Within r2SCAN with semicore states, an O atom (bonded to 2 Ga and 1 Zn at 1.87 to 1.96 Å) in amorphous InGaZnO4 of low density (5.24 g/cm³) (defect-free, quenched sample 8) (remark: such values missed their lab check; a learned potential made the glass) is found to have a ¹⁷O quadrupole coupling constant (C_Q) of 4.53 MHz.
Within PBEsol ΔSCF on r2SCAN+rVV10 geometries, an O atom (in C2H6InO3; bonded to O and In; accepting an H bond from O) of the adsorbed product of the step O-InMe2* + O3 → O-InMe(OOOMe)* (earlier: InMe3 binds at O-H and loses Me as CH4) on (101) face of alpha-cristobalite SiO2 carrying 4.9 hydroxyls per square nanometre as single silanols (coverage 0.61 per nm²) (remark: its lab check passed, but had no case like this; the product may have lower forms) is found to have an O 1s binding energy (referenced to the vacuum level of the adsorbate-free surface, calibrated to one measured line) of 538.01 eV and an O 1s binding energy shift relative to the substrate peak of 0.07 eV.
Within rev-vdW-DF2, tetragonal Hf3P (space group P4_2/n, #86) (remark: not checked against measurements) is found to have a harmonic formation enthalpy at 298 K relative to solid Hf and black P of -0.807 eV atom⁻¹.
The reaction Si-Si + HF → Si-F + H-Si of one molecule with one Si-Si bond in SiOₓ glass (x = 1.75, simulated as Si40O70) (at one 2.38 Å bond picked as typical, with the attacked Si bonded to 3 O and 1 Si, and the leaving Si to 3 O and 1 Si at angles of 109°, 110° and 117° to the bond) was studied in PBE0-D3(BJ) on r2SCAN+rVV10 geometries (remark: the glass is a bond-switching model), where its calculated HOMO–LUMO gap at Γ of the initial molecule-free cell equals 6.37 eV, its calculated supercell band gap at Γ with the unreacted molecule nearby equals 6.38 eV, its calculated transition-state band gap at Γ equals 6.39 eV and its calculated Γ-point band gap of the product supercell equals 6.50 eV.
The reaction AlMe2(OiPr) → AlMe(OiPr)* + Me* (AlMe2(OiPr) = isopropoxodimethylaluminium) on pristine Cu(111) (0.88 nm² cell, gas at 10 Pa) was studied in transition-state theory on rev-vdW-DF2//r2SCAN+rVV10 (remark: this method missed its lab check on sticking probabilities; the product can fall back, so it assumes a further step that takes 1 s), where its log10(r_net / s⁻¹) per site at 150 °C, competing reactions neglected equals -3.5, its log10(r_net / s⁻¹) per site at 250 °C, competing reactions neglected equals -5.6, its log10(r_net / s⁻¹) per site at 350 °C, competing reactions neglected equals -7.0 and its log10(r_net / s⁻¹) per site at 450 °C, competing reactions neglected equals -8.0.
Within ωB97M-V/SMD//B3LYP-D4, NH3-induced Si–Si bond scission in the silicon model cluster Si(SiH3)F2–SiH3 in the aqueous phase (3 further explicit waters, etchant at 1 mol/L, associative path) (remark: this method missed its lab check) is found to have a maximum Gibbs energy rise from the reactants or any on- or off-path minimum to a later transition state at 25 °C of 107.5 kJ mol⁻¹, a log10 of the Eyring rate constant per bond (s⁻¹) at 25 °C and 1 M etchant of -6.0 and a base-10 logarithm of the second-order rate constant per bond in L/(mol·s) from the Eyring equation at 25 °C and infinite dilution of -3.1.
the gas-phase reaction BBr2 → BBr + Br was studied in a collision-limit estimate on ωB97M-V//PBE0-D3(BJ) (remark: not checked against measurements), where its upper limit of log10 k∞ (k∞ in s⁻¹) at 200 °C equals -12.7, its upper limit of log10 k∞ (k∞ in s⁻¹) at 300 °C equals -7.8 and its upper limit of log10 k∞ (k∞ in s⁻¹) at 400 °C equals -4.4.
The reaction Cl* + H* → HCl(g) (recombinative desorption) with one atom from each of two neighbouring top atoms that aren't dimerised (SiH-Cl and SiH-H) on Si(001)-(2×1):H surface, apart from the reacting sites (2.36 nm² cell) was studied in transition-state theory on ωB97M-V//r2SCAN+rVV10 with a CCSD(T) cluster correction (remark: r2SCAN+rVV10 missed its lab check on barriers; a lower path may exist), where its common logarithm of the reaction rate constant over the barrier (s⁻¹) at T = 400 °C equals -4.4, its common logarithm of the reaction rate constant over the barrier (s⁻¹) at T = 600 °C equals -0.4, its common logarithm of the reaction rate constant over the barrier (s⁻¹) at T = 800 °C equals 2.1 and its common logarithm of the reaction rate constant over the barrier (s⁻¹) at T = 1000 °C equals 3.8.
tetragonal SrNb4O6 (space group P4/mmm, #123) (r2SCAN structure) was studied in HSE06, where its average Fermi velocity equals 6.11 ×10⁵ m/s.
Within PBEsol, H_i diffusion in W (path: the lowest for long-range travel) (remark: this method missed its lab check) is found to have a lowest principal value of the elastic dipole difference, saddle point minus orientation-averaged ground state (positive = expansive) of -2.5 eV, a middle principal value of the elastic dipole difference between the transition state and the orientational average of the ground state, positive for expansion of 0.3 eV and a ΔP_max, largest principal elastic dipole of the transition state after subtracting the orientation-averaged ground-state dipole (positive for dilatation of the crystal) of 2.8 eV.
the He + Lu system (two neutral atoms in free space) (lowest electronic state found, relative to the separate atoms) was studied in scalar-relativistic Hartree-Fock (remark: not checked against measurements), where its interaction energy at a separation of 0.1 Å equals 8861.0 eV, its interaction energy at a separation of 0.125 Å equals 6073.5 eV, its interaction energy at a separation of 0.15 Å equals 4361.1 eV, its interaction energy at a separation of 0.2 Å equals 2429.5 eV, its interaction energy at a separation of 0.25 Å equals 1465.9 eV and its interaction energy at a separation of 0.3 Å equals 948.6 eV.
The Cr_Ga defect in GaP was studied in DD-RSH-CAM, where its d_NN(Cr–P) at q = -2 equals 2.38 angstrom and its magnitude of the Cr displacement from its lattice site for defect charge -2 equals 0.04 angstrom.
A Si atom (in C3H9Si; bonded to 3 C, and to O of the surface) of the adsorbed product of the step SiMe3(NMe2) → SiMe3* + NMe2* on bare (-111) surface of monoclinic HfO2 (coverage 0.76 per nm²) was studied in r2SCAN+rVV10 (remark: the product may have lower forms), where its Si-C bond distance equals 1.87 angstrom, its bond length between adsorbate Si and surface O equals 1.66 angstrom and its height relative to the topmost heavy atom of the surface before adsorption equals 1.7 angstrom.
An O atom (bonded to 3 In and 1 Zn at 2.01 to 2.43 Å) in In-Ga-Zn oxide (amorphous, 10:1:1 metal atomic ratio) (defect-free, quenched sample 4) was studied in r2SCAN with semicore states (remark: such values missed their lab check; a learned potential made the glass), where its ¹⁷O quadrupole coupling constant (C_Q) equals 1.95 MHz.
An O atom (bonded to 3 In and 1 Zn; 3.29 Å from the defect) at interstitial H (charge -1; as a hydroxyl; nearest metals Zn at 2.4 Å, Zn at 2.6 Å, Zn at 2.7 Å, Zn at 2.7 Å and Zn at 2.9 Å) in amorphous In-Zn oxide (In:Zn = 1:1) was studied in r2SCAN (remark: not checked against measurements; a learned potential made the glass; it may ionize in a larger cell; metals trap two of the electrons, and in HSE06 such forms are almost never as stable as charge +1; includes a lasting rearrangement of the glass; without the cell's charged background, about 0.2 eV higher per unit of positive charge; with the core hole its sign may differ), where its O 1s binding energy shift without final-state effects, relative to the O average in the defect-free film equals 0.07 eV and its initial-state O 1s core-level binding energy shift relative to the same atom in the defect-free structure equals -0.04 eV.
Within ωB97M-V//PBE0-D3(BJ), the gas-phase reaction [InCl3]2 → 2 InCl3 is found to have a 298 K dissociation enthalpy of 124.3 kJ mol⁻¹, a free energy change ΔG for the reaction at 298 K, 1 bar of 74 kJ mol⁻¹, a free energy change ΔG for the reaction at 500 K, 1 bar of 38 kJ mol⁻¹ and a free energy change ΔG for the reaction at 700 K, 1 bar of 1 kJ mol⁻¹.
Within scalar-relativistic LDA, the Br + Kr system (two neutral atoms in free space) (lowest electronic state found, relative to the separate atoms) (remark: not checked against measurements) is found to have an interaction energy at a separation of 0.7 Å of 631.7 eV, an interaction energy at a separation of 0.8 Å of 385.5 eV, an interaction energy at a separation of 0.9 Å of 249.3 eV, an interaction energy at a separation of 1 Å of 166.6 eV, an interaction energy at a separation of 1.1 Å of 112.3 eV and an interaction energy at a separation of 1.2 Å of 75.87 eV.
A Ga atom (bonded to 4 O at 1.85 to 1.89 Å) (the lower in coupling of 2 such) in amorphous Ga2O3 (defect-free, quenched sample 1) was studied in r2SCAN with semicore states (remark: such values missed their lab check; a learned potential made the glass), where its nuclear quadrupole coupling constant C_Q of ⁷¹Ga equals -13.5 MHz.
TiBr4 adsorbed on Si-terminated C54-TiSi2(111) precovered with 17.6 Ti per nm² (1.36 nm² cell) was studied in optB88-vdW//rev-vdW-DF2 (remark: the same calculation in rev-vdW-DF2 missed its lab check on clean surfaces; the program warned about an electronic state; it may split as it lands), where its chemisorption or physisorption energy (negative if bound) equals -6.00 eV.
Within transition-state theory on optB88-vdW//r2SCAN+rVV10, the reaction [C6H4N3]* + MoCl5 → Cl* + [C6H4N3]MoCl4 at a full inhibitor layer of benzotriazole (bound by benzotriazole + NH2* → C6H4N3* + NH3; 3.4 per nm²), less one molecule per cell, on a-Si3N4 surface bearing 4.3 NH2 groups and 4.3 NH groups per nm² (1.16 nm² cell, gas at 10 Pa) (remark: not checked against measurements; its edge-sharing tetrahedra may be unusually reactive; one patch of a glass that a learned potential made; the slab has a lower form; with estimated vibrations) is found to have a log10(r_net / s⁻¹) per site at 250 °C, competing reactions neglected of 1.4, a log10(r_net / s⁻¹) per site at 400 °C, competing reactions neglected of 0.8 and a log10(r_net / s⁻¹) per site at 550 °C, competing reactions neglected of 0.3.
Within r2SCAN+rVV10, polar orthorhombic (Pca21) Hf0.5Zr0.5O2 with Al on 6.25% of the cation sites and compensating vacancies on 1.56% of the O sites ((001) film at +1% biaxial strain, one quasi-random Hf15Zr15Al2O63 cell, single domain, axis 1 the long one and 3 along the polarization as counted from fluorite) is found to have a clamped-ion piezoelectric coefficient e33 of 0.53 C/m², an internal-strain contribution to the piezoelectric constant e33 of -2.01 C/m² and a clamped-ion elastic stiffness C33 of 436 GPa.
(Al, Ta) co-doped rutile TiO2 with 1 Al and 1 Ta on Ti sites in 8 formula units (lowest arrangement found, (110) film at -2% biaxial strain, space group Cm) was studied in PBEsol (remark: not checked against measurements; for one orientation of the dopants), where its deformation energy vs. the unstressed lattice equals 45.2 meV per formula unit and its average in-plane stress σ_avg (> 0 for tension) equals -11.9 GPa.
MoCl5 adsorbed on a full inhibitor layer of acetylacetone (enol) (bound by Hacac + OH* → C5H7O2* + H2O; 2.0 per nm²), less one molecule per cell, on amorphous TiO2 with 4.1 OH per nm² (1.46 nm² cell, gas at 10 Pa) was studied in transition-state theory on optB88-vdW//r2SCAN+rVV10 (remark: not checked against measurements; one patch of a glass that a learned potential made; with estimated vibrations), where its log₁₀ of the equilibrium fractional surface coverage of the undissociated molecule at 400 °C, reactions excluded equals -4.2.
Within RPBE//rev-vdW-DF2, the conversion of acac* and O* into CH3C(O)CHC(CH2)O* and OH* over Pt(111) (acac: acetylacetonate) (remark: the barrier may be too low, as DFT didn't follow the whole path) is found to have an activation energy E_a (reference: reactants adsorbed separately) of 0.90 eV.
Si3Ge:P (host space group P-4m2, [P] = 1.9×10²⁰ cm⁻³, 1.56% of Ge sites) (ordered alloy, periodic array of neutral dopants, at the undoped r2SCAN lattice, no spin-orbit coupling) was studied in r2SCAN (remark: not checked against measurements), where its height of the Fermi level above the conduction band bottom for rigid-band doping of the pure crystal to the same free-electron density equals 0.226 eV and its rigid-band density of states at the Fermi level of the undoped host at the same electron concentration equals 2.1e+21 per eV per cm³.
Within ωB97M-V//ωB97X-D3(BJ), the gas-phase dissociative ionization e⁻ + SnCl2(OH) → SnCl2 + OH⁺ + 2 e⁻ (remark: not checked against measurements) is found to have a thermochemical threshold E_th(0 K) of 14.81 eV.
The band of the symmetric C-H stretch of CH3 bonded to N (mixed with the C-H stretch of CH2 bonded to C and N; the higher in wavenumber of 2 such; one mode per cell) at the reacting site after the step Ge-H* + Hf(NEtMe)4 → Ge-Hf(NEtMe)3* + HNEtMe on Ge(100)-(2×1)-H phase with all dimers doubly occupied as H–Ge–Ge–H (1.3 nm² cell) was studied in PBEsol (remark: the product may have lower forms), where its band position (harmonic approximation) equals 2872 cm-1.
Within r2SCAN+rVV10//rev-vdW-DF2, the surface reaction SiH3SiH(a) → SiH3(a) + SiH(a) over Si-terminated PtSi(011) (axes b < a < c) (remark: the same calculation in rev-vdW-DF2 missed its lab check) is found to have a barrier height from the adsorbed reactant to the transition state of 0.38 eV.
Within RPBE + defect scattering theory, Ni on Ru's site in Ru2Al3 (space group I4/mmm) (remark: not checked against measurements) is found to have a Δρ_0,avg/c in the dilute limit of 8.80 μΩ cm per at.%.
Within TASK, complex of one oxygen vacancy and 2 hydrogen atoms near the a-HfO2/a-SiO2 interface (0.3 Å into the amorphous HfO2 from interface 1) (remark: one site in one model; the passivant doesn't stay bonded at the defect; a nearby site is lower; a lower state of another sort isn't counted; an unsure charge correction; the same calculation in HSE06 missed its lab check) is found to have a trap energy E_T − E_V for the +4/+2 transition, with respect to the a-HfO2 valence band of 1.63 eV.
The Ta_Si defect in tetragonal Ta2Si (space group I4/mcm, #140) was studied in r2SCAN + defect scattering theory (remark: not checked against measurements; spin-orbit coupling would change it), where its Δρ_0,avg/c in the dilute limit equals 59.1 μΩ cm per at.%, its a-axis residual resistivity per atomic percent in the dilute limit equals 70.8 μΩ cm per at.% and its dilute-limit defect resistivity per at.% for current along c equals 35.6 μΩ cm per at.%.
Within transition-state theory on RPBE with r2SCAN+rVV10's prefactor, a single Ti adatom at a densely packed step edge of Mo(110) (remark: the same calculation in r2SCAN+rVV10 missed its lab check on barriers; the prefactor is assumed, and may be tenfold off) is found to have an exchange rate per path for step descent at 25 °C of 0.050 s⁻¹, an exchange rate per path for step descent at 100 °C of 30 s⁻¹, an exchange rate per path for step descent at 250 °C of 43000 s⁻¹ and an exchange rate per path for step descent at 400 °C of 2.4e+06 s⁻¹.